Calculated properties

compound; space group; theory; wavelength (dip in reflectance) [nm]; reflectance (dip in reflectance) [%]
CaYIn; P3m1; DFT (r2SCAN); 410; 38
YMg₂Al₂; I4/mmm, tetragonal; DFT (r2SCAN); 480; 50
SrZnSb2; P4/nmm; r2SCAN+rVV10; 620; 27
LaPtCu; P-6m2; DFT (r2SCAN); 670; 45
Sr2Ag3ZnIn4; P-4m2; DFT (r2SCAN); 420; 41
Mg₃Ni₂Ge₃; Cmcm, orthorhombic; DFT (r2SCAN); 490; 46
NiCuAuZn; F4̄3m, cubic; DFT (r2SCAN); 650; 55
ScMnAl₅; P4/mmm, tetragonal; DFT (r2SCAN); 560; 52